Calculated properties

| Crystal | Space group | System | Theory | Result |
|---|---|---|---|---|
| CaRuRhP2 | I-4m2 | on the lattice of SrRuRhP2 | HSE06 | density of states N(E) averaged over approximately E<sub>F</sub> ± 0.2 eV 0.252 states/eV per atom |
| OSSb₂Se | P1 | - | r2SCAN | formation enthalpy -0.66 eV per atom |